Simulation summary

Crystal  Method  Zero-field splitting D [MHz]  Contact coupling a of ¹³C at C1 [MHz]  Dipolar coupling b of ¹³C at C1 [MHz]
NV defect in the −1 charge state in zinc-blende SiC with germanium in the side position and tin in the back position at a strain of (+0.8%, +0.8%, 0%)  VASP (PBE)  1547  76.1  21.4